DFT results

compound, space group, case, method, remark, largest shift of a host atom [Å]
monoclinic KH3Cu2P2O8F2, C2/m, "neutral native F interstitial, calculated in a cell of 36 atoms", r²SCAN, -, 0.789
hexagonal close-packed Ru, -, "neutral H interstitial, calculated in a cell of 36 atoms", r²SCAN, -, 0.037
hexagonal Rh2Zn4GeSi, P-6m2, "neutral native Ge interstitial, calculated in a cell of 32 atoms", r²SCAN, -, 1.312
tetragonal Fr2AgAuCl6, I4/mmm, "neutral native Ag interstitial, calculated in a cell of 30 atoms", r²SCAN, -, 0.481
GeSi7, C2/m, "neutral Si interstitial, 48-atom cell", PBEsol, -, 0.222
rhombohedral LaHfP2, R-3m, "neutral native P interstitial, calculated in a cell of 28 atoms", r²SCAN, -, 0.185
BeCu2Cl4, I-42m, "neutral Cu interstitial, 35-atom cell", r²SCAN, -, 0.755
cubic Ti3Cu2O, P4_132, "neutral native O interstitial, calculated in a cell of 24 atoms", r²SCAN, -, 0.319
tetragonal Na2AgAsS4, I-4, "neutral native As interstitial, calculated in a cell of 32 atoms", r²SCAN, -, 1.294
Mg4Pd2Sn5, P2/m, "neutral Mg interstitial, 33-atom cell", r²SCAN, -, 0.411
tetragonal Ca2IrPt3Al4, P-4m2, "neutral Ne interstitial, calculated in a cell of 30 atoms", r²SCAN, -, 0.251
monoclinic Ra2ZnBi2, C2/c, "neutral native Zn interstitial, calculated in a cell of 30 atoms", r²SCAN, -, 0.147
tetragonal Sr8ZnBi5, I-4, "neutral H interstitial, calculated in a cell of 28 atoms", r²SCAN, -, 0.189
WMo2VSe8, Pmm2, "neutral W interstitial, 24-atom cell", rVV10, -, 0.164
trigonal Zr2TiVS8, P-3m1, "neutral Ti-on-Zr antisite, calculated in a cell of 36 atoms", r2SCAN+D3(BJ), "doubtful: the cells may differ in a second way, such as a distortion that only some of them made, so their differences needn't come from the stated change", 0.185
GeSi13, R3, "neutral Si interstitial, 28-atom cell", r²SCAN, doubtful: the result may have an error that comes from the set-up or the analysis, 2.131